Calculated properties

With DFT-PBEsol, we obtain for AlGa2As3 in #156 ((0001) in-plane biaxial strain of +1.2%) an energy relative to the unstrained cell of 3.258 meV/atom and a mean in-plane stress, positive in tension of 1.877 GPa.
Calculations on LiBiOSe in P4/nmm (-2.25% biaxial strain in the (001) plane, other dimensions held) with r2SCAN+D3(BJ) yield an energy relative to the unstrained cell of 11.78 meV/atom and a mean in-plane stress, positive in tension of -5.053 GPa.
Calculations on TaP in I41md (-1.6% biaxial strain in the (001) plane) with DFT (r2SCAN) yield an energy relative to the unstrained cell of 10.44 meV/atom and a mean in-plane stress, positive in tension of -6.919 GPa.
With DFT (r2SCAN), we obtain for MgCu2SnSe4 in I-4 (+1.5% shear strain between [110] and [001]) an energy relative to the unstrained cell of 0.542 meV/atom and a shear stress of 0.481 GPa.
Calculations on InAlN2 in #115 (ε = +3% along [100], all other strain components zero) with DFT-PBEsol yield an energy relative to the unstrained cell of 10.18 meV/atom and a uniaxial stress, positive in tension of 8.499 GPa.
With BKS (force field), we obtain for α-cristobalite silica (uniaxially strained by +1% along [001]) an energy relative to the unstrained cell of 0.182 meV/atom and a uniaxial stress, positive in tension of 0.463 GPa.
With PET-OMat-S (machine-learned potential), we obtain for SrCaBr2 in R-3m (+3% uniaxial strain along [1-100]) an energy relative to the unstrained cell of 1.914 meV/atom and a uniaxial stress, positive in tension of 0.487 GPa.
Calculations on ScAlN2 in P3m1 (-2.25% uniaxial strain along [11-20], other dimensions held) with DFT (r2SCAN) yield an energy relative to the unstrained cell of 5.850 meV/atom and a uniaxial stress, positive in tension of -6.643 GPa.
With SevenNet-l3i5+D3(BJ) (machine-learned potential), we obtain for Cd2Sn2As2BiSb in C2 (+2.4% uniaxial strain along [100], other dimensions held) an energy relative to the unstrained cell of 2.946 meV/atom and a uniaxial stress, positive in tension of 1.226 GPa.
Calculations on CdZn3S3Te in Cm (+1.5% uniaxial strain along [100]) with DFT (r2SCAN) yield an energy relative to the unstrained cell of 1.107 meV/atom and a uniaxial stress, positive in tension of 1.034 GPa.
With PET-OMAD-S (machine-learned potential), we obtain for Ag2Rh3Sb in #164 ((0001) in-plane biaxial strain of +2.4%) an energy relative to the unstrained cell of 18.07 meV/atom and a mean in-plane stress, positive in tension of 7.534 GPa.
With SevenNet-l3i5 (machine-learned potential), we obtain for InPt2Mg in #139 (+3% biaxial strain in (001), no Poisson relaxation) an energy relative to the unstrained cell of 25.49 meV/atom and a mean in-plane stress, positive in tension of 7.386 GPa.
Calculations on GaSrN in #129 (ε = -3% along [100], all other strain components zero) with MACE-MPA-0 (machine-learned potential) yield an energy relative to the unstrained cell of 4.923 meV/atom and a uniaxial stress, positive in tension of -2.791 GPa.
Calculations on TiMg6O8 in #225 (uniaxially strained by +1.5% along [001]) with DFT-PBEsol yield an energy relative to the unstrained cell of 1.285 meV/atom and a uniaxial stress, positive in tension of 2.889 GPa.
Calculations on AlInP2 in #156 ((0001) in-plane biaxial strain of +3%) with N12 yield an energy relative to the unstrained cell of 20.41 meV/atom and a mean in-plane stress, positive in tension of 4.746 GPa.
With MACE-MPA-0+D3(BJ) (machine-learned potential), we obtain for orthorhombic CuGeO3 in Pmma (+0.5% biaxial strain in the (001) plane) (remark: not the ground state) an energy relative to the unstrained cell of 0.271 meV/atom and a mean in-plane stress, positive in tension of 0.717 GPa.